First-principles data

## gallium zinc oxide (amorphous, 1 Ga per 2 Zn), Ga atom (neighbours O at 1.82, 1.83, 1.87 and 1.87 Å; nearest metal Zn at 2.95 Å; 4.27 Å from the defect) at an O vacancy (charge +1; the missing O was bonded to 1 Ga and 3 Zn; nearest metals Ga at 1.7 Å, Zn at 1.8 Å, Zn at 2.6 Å, Zn at 2.6 Å and Zn at 3.5 Å)
DFT (r2SCAN) results
remark: a learned potential made the glass; this form is never the stable one in HSE06
s-projected atomic spin population (PAW sphere): 0.003 electrons
p spin population ρp inside the atom's PAW sphere: 0.003 electrons
local d spin magnetization in the PAW sphere: 0.001 electrons